Simulation summary

crystal & symmetry & system & method & result \\
\hline
Ag2CdSnS4 & Pm & +1.5% uniaxial strain along [100] & r2SCAN & longest center-to-vertex distance in the S coordination polyhedron 2.745 Å; average transverse strain -0.561 % \\
monoclinic C2Cl4S2 & #14 & 6 GPa & r2SCAN+D3(BJ) & longest center-to-vertex distance in the S coordination polyhedron 1.812 Å; relative volume variation -21.51 % \\
orthorhombic SiS2 & Ibam & -1.5% uniaxial strain along [100] & HSE06+D3 & longest center-to-vertex distance in the S coordination polyhedron 2.125 Å; average transverse strain 0.433 % \\
monoclinic Ga2Se2S & #8 & biaxial ε∥ = -1.5%, (100) plane & r2SCAN+D3(BJ) & longest center-to-vertex distance in the S coordination polyhedron 2.573 Å; relative change in the (100) interplanar spacing 1.030 % \\
monoclinic Ti2Pt2S3Se5 & #6 & under uniaxial strain of +0.75% in the [001] direction & rVV10 & longest center-to-vertex distance in the S coordination polyhedron 2.453 Å; average transverse strain -0.106 % \\
SeS & P1 & -1.5% biaxial strain in the (010) plane & HSE06+D3 & longest center-to-vertex distance in the S coordination polyhedron 2.202 Å; relative change in the (010) interplanar spacing 1.642 % \\
MgGaAlSeS2Te & P1 & -0.8% biaxial strain in the (001) plane & r2SCAN & longest center-to-vertex distance in the S coordination polyhedron 2.479 Å; relative change in the (001) interplanar spacing 0.992 % \\
triclinic NaAgHgGeSSe3 & #1 & biaxial ε∥ = +1%, (010) plane & HSE06 & longest center-to-vertex distance in the S coordination polyhedron 2.691 Å; relative change in the (010) interplanar spacing -1.263 % \\
orthorhombic silver thiophosphate (Ag3PS4) & #31 & biaxial ε∥ = -1%, (100) plane & r2SCAN & longest center-to-vertex distance in the S coordination polyhedron 2.069 Å; relative change in the (100) interplanar spacing 1.080 % \\
orthorhombic cobalt sulfarsenide (CoAsS) & #31 & - & r2SCAN & longest center-to-vertex distance in the S coordination polyhedron 2.326 Å \\
orthorhombic copper thiophosphate (Cu3PS4) & #31 & biaxial ε∥ = +1.6%, (001) plane & r2SCAN & longest center-to-vertex distance in the S coordination polyhedron 2.357 Å; relative change in the (001) interplanar spacing -0.863 % \\
orthorhombic barium disulfide (BaS2) & #71 & biaxial ε∥ = +2.4%, (010) plane & HSE06 & longest center-to-vertex distance in the S coordination polyhedron 2.089 Å; relative change in the (010) interplanar spacing -1.751 % \\